DFT results

We ran r2SCAN+U on the (101) face of SrCrF$_4$ (I4/mcm, tetragonal) (F-terminated, with Cr beneath, from the bulk band edges) and found that its E$_{vac}$ − E$_{VBM}$ is 5.29 eV.

When a neutral missing Pd atom in MoSi2-type Ti$_2$Pd (I4/mmm, tetragonal) (μ_Pd at the Pd-rich limit) is calculated with r2SCAN meta-GGA, the energy of formation is 2.24 eV.

When the (111) face of B2 RuSi (Si-terminated, with Ru beneath) is calculated with r2SCAN meta-GGA, the work function is 5.06 eV.

We ran r2SCAN with HSE06 band edges on Sr$_2$Ge$_3$O$_8$ (C2/m, monoclinic) and found that its Fermi-level limit for hole doping measured upward from the top of the valence band is 1.52 eV and its n-type doping limit (E$_{CBM}$ − E$_F$) is 0.43 eV.

When a (103)-oriented CeRu2Si2 surface (I4/mmm) (top layer Ru, then Si) is calculated with r2SCAN meta-GGA, the work function is 3.92 eV.

We ran HSE06 hybrid DFT on the (001) face of alpha-MnSO$_4$ (terminated by half a plane of Mn, with O beneath, from the bulk band edges) and found that its E$_{vac}$ − E$_{VBM}$ is 6.59 eV.

When a missing Ta atom in NaTa$_3$O$_8$ (Ibam, orthorhombic) (Wyckoff site 8j, x = 0.24, y = 0.26, z = 0, optimal growth conditions for forming the defect) is calculated with r2SCAN with HSE06 band edges (remark: further charges may be stable), the energy of formation for net charge -3 with the electron chemical potential at the VBM is 13.20 eV, the energy of formation for net charge -4 with the electron chemical potential at the VBM is 15.81 eV and the energy of formation for net charge -5 with the electron chemical potential at the VBM is 17.66 eV.

We ran r2SCAN meta-GGA on the (100) surface of Zr5Si4 (P41212) (ending in Si over half a plane of Zr and Zr2Si) and found that its surface energy σ is 2.00 J/m^2.